{"formula": "PtPdPb intermetallic", "sg": "C2/m", "xc": "PET-OMat-S (machine-learned potential)", "mean atomic volume [Å³ per atom]": 18.8}
{"formula": "GeSi3", "sg": "Pmma", "case": "+2% uniaxial strain along [100]", "xc": "CAM-B3LYP", "calculated smallest direct gap [eV]": 3.580}